First-principles data

r2SCAN on HSE06 geometries predicts that the Al-N pair (AlHf–NO) in hafnium zirconate (HfZrO4) in Pc, #7 (polar orthorhombic phase, Hf and Zr in alternate (001) planes, charge +1, spin 1/2, on the O site with 2 Hf and 1 Zr at a mean 2.11 Å, about C1 symmetry, nucleus: Al with 4 O at 1.81 to 2.00 Å and 1 N at 1.93 Å, part of the defect, 1.93 Å from the atom with the most spin) has an aluminum-27 nuclear quadrupole coupling eQV_zz/h of -9.48 MHz and a spin density integrated over the atom's Voronoi cell of -0.006 electrons.
ωB97M-V//ωB97X-D3(BJ) gives gaseous VCl3(NEt2)⁺ (singlet, cation of: trichloro(diethylamido)vanadium) (remark: the ion is at best metastable) a singlet-to-triplet electronic energy change of 0.40 eV.
r2SCAN+rVV10 predicts that iPrOH adsorbed on bare bixbyite In2O3(111) (coverage 0.56 per nm², intact) has a slab deformation energy of 0.10 eV, an adsorbate distortion energy of 0.05 eV, an interaction energy of adsorbate and substrate frozen in their adsorbed geometries of -1.48 eV and a ΔE_c,nl on adsorption (nonlocal dispersion term) of -0.32 eV.
HSE06 hybrid DFT gives a Bi dopant on a Be site (BiBe) in wurtzite beryllium monoxide in P63mc, #186 a d_min(Bi–O), q = +3 of 1.94 angstrom, an off-centre displacement of the Bi atom at charge +3 of 0.14 angstrom, a d_min(Bi–O), q = +2 of 2.02 angstrom, an off-centre displacement of the Bi atom at charge +2 of 0.03 angstrom, a d_min(Bi–O), q = +1 of 2.09 angstrom and an off-centre displacement of the Bi atom at charge +1 of 0.02 angstrom.
HSE06 on r2SCAN geometries predicts that an O atom (bonded to 4 In at 2.15 to 2.39 Å) in a-InGaZnO (In:Ga:Zn = 5:1:3) (defect-free, melt-quenched sample 5) (remark: such values missed their lab check; a learned potential made the glass) has an electric quadrupole coupling constant C_Q of the O-17 nucleus of 3.02 MHz.
binary-encounter-Bethe (BEB) theory on Hartree-Fock orbitals with an ωB97M-V threshold predicts that gaseous Mo(CO)4(py) (name: tetracarbonyl(pyridine)molybdenum) (remark: not checked against measurements) has a total electron impact ionisation cross-section at 8 eV of 0.239 Å², a total electron impact ionisation cross-section at 10 eV of 1.43 Å², a total electron impact ionisation cross-section at 12 eV of 2.70 Å², a total electron impact ionisation cross-section at 15 eV of 4.72 Å², a total electron impact ionisation cross-section at 20 eV of 9.22 Å² and a total electron impact ionisation cross-section at 30 eV of 17.5 Å².
r2SCAN meta-GGA gives MgZnO2 (Pmc21) with F on 6.25% of the O sites (2.6×10²¹ cm⁻³) (ordered alloy, periodic array of neutral dopants, site beside 2 Mg and 2 Zn, at the undoped r2SCAN lattice, site symmetry m, no spin-orbit coupling) (remark: not checked against measurements; another form is close in energy, and other methods may prefer it) a doping-induced valence band edge shift (aligned at the host cores) of -0.117 eV, an unfolded spectral weight of the valence band maximum of 86 %, a percentage contribution of fluorine to the valence band maximum (VBM) of 0.1 %, a CBM shift upon doping, with host-core alignment of -0.233 eV, a conduction-band-edge spectral weight after doping of 98 % and a CBM weight on F of 2.0 %.
HSE06 on r2SCAN geometries gives an O atom (bonded to 2 Ga and 1 Zn; 2.43 Å from the defect) at an O vacancy holding two H (charge +2; as one H on metal and a hydroxyl; the missing O was bonded to 1 Ga and 3 Zn; nearest metals Ga at 1.7 Å, Zn at 2.1 Å, Zn at 2.3 Å, Zn at 2.9 Å and Ga at 3.4 Å) in amorphous Ga-Zn-O with Ga:Zn = 1:2 (remark: such values missed their lab check; a learned potential made the glass) an electric quadrupole coupling constant C_Q of the O-17 nucleus of 5.76 MHz.
HSE06 hybrid DFT gives the Mg-N pair (MgSi–NC) in 4H-carborundum (4H polytype, charge +1, spin 1, on the hexagonal site of C and the quasi-cubic site of Si, about Cs symmetry, nucleus: Si with 4 C at 1.87 to 1.90 Å, 1.87 Å from the atom with the most spin, mean of 2 alike) (remark: the isotropic part lacks core polarization) an isotropic HFCC of ²⁹Si of 11.7 MHz and a ²⁹Si dipolar hyperfine coupling T (A∥ = a_iso + 2T) of -0.75 MHz.
r2SCAN+rVV10//rev-vdW-DF2 gives the reaction SiH2I2* → SiH2I* + I* on Si-terminated CoSi2(111) precovered with 5.4 Co per nm² (1.12 nm² cell) (remark: the same calculation in rev-vdW-DF2 missed its lab check on clean surfaces' barriers; the saddle has no imaginary mode on a rigid slab; may include the slab's own magnetism; the barrier may be too low, as DFT didn't follow the whole path; an earlier saddle may be higher; it binds differently on the clean surface) an E_TS(covered) − E_TS(clean), both relative to the gas phase of -2.28 eV.
ωB97M-V/SMD//B3LYP-D4 gives the second intermediate in the aqueous cleavage of the Hf-O bond of Hf(OSiH3)2(OH)-OSiH3 (a cluster model of a silicate of Hf) by HF2⁻ (3 further explicit waters, etchant at 1 mol/L, a path on which the metal first binds the new group; at this point: with the bond whole and a new group other than water on the metal) a Wiberg bond index of the Hf–O bond to the leaving group of 0.59, an IAO partial charge of the central Hf of 1.75 e and an intrinsic atomic orbital (IAO) charge of the departing oxygen of -0.99 e.
r2SCAN molecular dynamics predicts that the recoil ejection of HfCl from the surface of initially bare amorphous HfO2, with O replaced by 2 Cl at 0.8 per nm² (outward-normal kick to the whole HfCl group incl. shared ligands, 5 Hf-O and 1 Cl-Hf bonds to the surface, Hf 1.50 Å below the highest atom, 1.19 nm² cell, 0 K, one trajectory, 20.46 eV recoil) (remark: a learned potential made the glass) has a ΔE_pot(t = 110.76 fs) of 11.52 eV, a ΔE_pot(t = 137.45 fs) of 12.93 eV, a ΔE_pot(t = 163.75 fs) of 13.14 eV, a ΔE_pot(t = 194.62 fs) of 13.95 eV, a ΔE_pot(t = 231.51 fs) of 15.25 eV and a ΔE_pot(t = 273.51 fs) of 15.44 eV.
TASK gives C on Ga's site near the interface of Al2O3 on GaN(0001) (1.3 Å into the GaN from interface 1, the Ga face, (0001), of GaN against Al2O3) (remark: one site in one model; shallow levels aren't counted; includes a wider rearrangement of the stack) an equilibrium charge state with E_F = E_VBM of GaN of 1 e and a stable defect charge state at E_F = E_C of GaN of -3 e.
r2SCAN ΔSCF gives an O atom (neighbours Ga at 1.85 Å (which has 4 O), Ga at 1.88 Å (4 O), Ga at 1.97 Å (5 O); 2.89 Å from the defect) at interstitial H (charge -1; as H on metal; nearest metals Ga at 1.7 Å, In at 1.9 Å, Ga at 3.0 Å, Ga at 3.3 Å and In at 3.3 Å) in amorphous In-Ga oxide (In:Ga = 1:2) (remark: not checked against measurements; a learned potential made the glass; usually not the lowest form at this charge; without the cell's charged background, about 0.2 eV higher per unit of positive charge) an O 1s XPS binding energy shift vs. the mean over O atoms in the defect-free film of 0.43 eV.
r2SCAN meta-GGA predicts that cleavage on the (0001) plane of tantalum disilicide (TaSi2) in P6222, #180 (C40-type, cleavage between two mixed Ta–Si planes spaced 2.19 Å apart) has a tensile stress across the cleavage plane when rigidly opened by 0.15 Å of 22.0 GPa, a tensile stress across the cleavage plane when rigidly opened by 0.3 Å of 34.0 GPa, a tensile stress across the cleavage plane when rigidly opened by 0.45 Å of 38.8 GPa, a tensile stress across the cleavage plane when rigidly opened by 0.54 Å of 39.4 GPa, a tensile stress across the cleavage plane when rigidly opened by 0.6 Å of 39.2 GPa and a tensile stress across the cleavage plane when rigidly opened by 0.8 Å of 36.3 GPa.
harmonic transition-state theory on optB88-vdW//rev-vdW-DF2 predicts that the reaction Ir(cod)(Cp)* → Ir(cyclo[CCHCHCHCH])(cod)* + H* on Ir(211) precovered with 5.5 H per nm² (1.82 nm² cell, cod: 1,5-cyclooctadiene) (remark: the same calculation in rev-vdW-DF2 missed its lab check on clean surfaces' barriers; an adsorbate's ring lies on the surface, and has nearly left its metal; the barrier may be far too high, as the path may not begin at the reactant's lowest pose; may be too fast, as any rise to the separated fragments isn't counted) has a lg(k_fwd/s⁻¹) at 200 °C of 7.9, a lg(k_fwd/s⁻¹) at 300 °C of 8.7 and a lg(k_fwd/s⁻¹) at 400 °C of 9.3.
B3LYP-D4/C-PCM with no outer waters gives the aqueous [La(C2O4)(OH)(H2O)5] complex (distorted dodecahedral, singlet, ligand bound by 2 carboxyl O; ligand, in any protonation state: oxalate) an O–H bond length of the H with the most positive partial charge of 0.970 angstrom, a vibrational ZPE of 403.1 kJ/mol and a number of atoms coordinated to La of 8.
r2SCAN meta-GGA gives the C-H pair (C(As)–H(i)) in aluminium arsenide (AlAs) (charge -2, C2v symmetry, local vibrational mode: the 3rd highest of 14, a bend or wag of H across its bonds to Al and Al) a fractional contribution of the defect's hydrogen atom to the kinetic energy of the mode of 0.95, a fractional contribution of the defect's carbon atom to the kinetic energy of the mode of 0.03 and an angular deviation from ⟨110⟩ of the motion of the hydrogen atom in the defect of 0 deg.
r2SCAN+rVV10 gives a single Co adatom on Al(111) with In in a quarter of its top layer (remark: the adatom is metastable, as it's lower once it enters or rearranges the surface; functionals disagree on its spin; the added element's arrangement is assumed) an energy change on exchange with a surface atom of -0.868 eV.
r2SCAN on r2SCAN+rVV10 geometries gives a C atom (bonded to H and 2 C, and to Cu of the surface; one of 2 alike) of intact adsorbed tricarbonyl(1,3-cyclohexadiene)ruthenium on bare Cu(111) (coverage 1.14 per nm²) (remark: partly dissociated, with a bond stretched by over 18%; at best metastable, as a reacted form is lower) a Bader charge on C in the ground state of -0.11 e, a C Bader charge (core-hole state, incl. hole charge) of -1.25 e, an adsorbate Bader electron gain in the core-hole state (overstates charge transfer) of 0.79 and a CLS_max − CLS_min for C 1s over like atoms (initial state) of 0.05 eV.
r2SCAN+rVV10 gives an isolated Hf adatom at the A-type step (square microfacet) of Re(0001) (remark: this method missed its lab check on metal adatoms) an adsorption energy at the step foot, relative to the free atom (negative = bound) of -7.836 eV.
r2SCAN meta-GGA gives interstitial Mg at the perfect screw dislocation in BN in F-43m (Burgers vector 1/2⟨110⟩, line along ⟨110⟩, lowest core structure found, one defect per 10.2 Å of line) (remark: not checked against measurements) a core-site defect level (+1/0) above bulk E_v of 1.84 eV, a core-site defect level (0/-1) above bulk E_v of 3.15 eV, a core-site defect level (-1/-2) above bulk E_v of 3.38 eV, a Fermi level above the bulk VBM at which the defect in the bulk changes between charge states +2 and 0 of 2.38 eV and a Fermi level above the bulk VBM at which the defect in the bulk changes between charge states 0 and -2 of 4.20 eV.
r2SCAN meta-GGA predicts that a vacancy of Al next to a vacancy of N in wurtzite AlN in P63mc (net spin 1 μB at charge -1 and 0 μB at charge -2) (remark: such energies were too low in their lab check) has a vertical emission energy for recombination of a conduction band electron with the defect in charge state -1 of 1.73 eV, a vertical absorption energy for exciting an electron from the defect at charge -2 to the conduction band of 3.49 eV, a vertical optical emission energy, defect to valence band, charge -2 before capture of 1.41 eV and a vertical absorption energy for exciting a valence band electron to the defect at charge -1 of 3.18 eV.
ωB97X-D3(BJ) predicts that the protonolysis reaction SiH3N(CH3)2(g) + CH3C(O)OH(g) → SiH3OC(CH3)(O)(g) + HN(CH3)2(g) has a singlet TS entropy relative to isolated reactants (T = 298 K, p = 1 bar) of -183.5 J/(mol K) and a ΔZPE‡ (singlet, relative to separated reactants) of -1.6 kJ/mol.
DD-PBE0 on HSE06 geometries gives the C-Si pair (CO–SiZr) in monoclinic zirconium oxide (charge +3, spin 1/2, on the O site with 3 Zr at a mean 2.09 Å, about C1 symmetry, nucleus: Zr with 7 O at 2.05 to 2.46 Å, 3.21 Å from the atom with the most spin) (remark: the isotropic part lacks core polarization) an anisotropic component (A∥ − A_iso)/2 of the ⁹¹Zr hyperfine tensor of -2.82 MHz.
r2SCAN meta-GGA gives an interstitial Cr atom (Cr(i)) in molybdenum monophosphide (MoP) in P-6m2, #187 (remark: not checked against measurements) a dissolution energy of Cr, referenced to bulk Cr of 5.03 eV.
r2SCAN+rVV10 predicts that a CuInP2S6-type monolayer of AgBiP2S6 (relaxed from a polar start, dipole pointing up) (remark: not checked against measurements; it has no polar well) has a Bi–S distance at Bi with 6 neighbours of 2.84 angstrom, a closest Ag–S contact around 6-coordinate Ag of 2.73 angstrom and a longest Ag-S distance for 6-coordinate Ag of 2.82 angstrom.
r2SCAN meta-GGA predicts that Ni-for-Ru substitution at the Σ7 (321)[-111] STGB of CsCl-type RuAl (solute on the Ru site 2.2 Å away from the interface plane, boundary area of 1.00 nm² per solute atom) (remark: not checked against measurements) has a segregation energy E_seg (zero: solute substituting in bulk RuAl, negative: bound) of 0.00 eV.
r2SCAN+rVV10 gives GeH4/Ge(100)-(2×1) with OH and H on opposite ends of each dimer and every OH on the same side of the row (not dissociated, surface concentration 0.78E14 cm-2) a slab deformation energy of 0.02 eV, an adsorbate distortion energy of 0.00 eV, an interaction energy of adsorbate and substrate frozen in their adsorbed geometries of -0.31 eV, a ΔE_c,nl on adsorption (nonlocal dispersion term) of -0.17 eV, an adsorption ΔZPE of 0.04 eV and a highest-frequency harmonic mode of the adsorbate of 2183 cm-1.
transition-state theory on r2SCAN+rVV10 predicts that the reaction Si-O + H2S → Si-SH + H-O of one molecule with one Si-O bond in SiOCN glass (H atomic fraction 11%, model stoichiometry Si40O40N18C10H14) (for one representative 1.62 Å Si–O bond, attacked Si coordinated by 3 O and 1 N, leaving O by 2 Si, Si–O–Si angle 120°) (remark: not checked against measurements; the glass is a bond-switching model; the attacked bond doesn't fully break; no tunnelling or back reaction) has a pre-exponential factor including the ZPE term at 25 °C (log10 of the value in s⁻¹) of 11.0, an intrinsic rate constant at 400 °C with the molecule in place at the bond (log10 of the value in s⁻¹) of -12.3, a reaction rate per bond at 400 °C in equilibrium with a gas reservoir at 1 bar (log10 of the value in s⁻¹) of -16.5, a pre-exponential factor including the ZPE term at 400 °C (log10 of the value in s⁻¹) of 11.1, an intrinsic rate constant at 900 °C with the molecule in place at the bond (log10 of the value in s⁻¹) of -2.3 and a reaction rate per bond at 900 °C in equilibrium with a gas reservoir at 1 bar (log10 of the value in s⁻¹) of -7.4.
r2SCAN+rVV10 gives one He atom in As2Se3 in the amorphous state (lowest-energy solute site in one amorphous cell, centred 3.27 Å from the nearest atom of the solute-free host, minimum solute–host separation r(He–Se) = 3.38 Å) (remark: not checked against measurements; a learned potential made the glass) a ΔE_sol (free gas → dissolved state, negative if exothermic) of -0.01 eV and a solution-energy zero-point correction ΔE_ZPE of 0.02 eV.
HSE06 on r2SCAN geometries gives an O atom (bonded to 2 In and 2 Zn at 1.92 to 2.22 Å) in amorphous In-Zn-O with In:Zn = 1:2 (defect-free, melt-quenched sample 3) (remark: such values missed their lab check; a learned potential made the glass) an electric quadrupole coupling constant C_Q of the O-17 nucleus of -1.55 MHz.